Calculated properties

- TiS in P4/nmm: PBEsol elastic stiffness coefficient c$_{13}$ 76.99 GPa, elastic stiffness coefficient c$_{33}$ 94.73 GPa, elastic stiffness coefficient c$_{44}$ 38.33 GPa, directionally averaged bare plasma frequency 5.232 eV, basal-plane Drude plasma energy ħω_p 6.245 eV, ħω_p,c 2.031 eV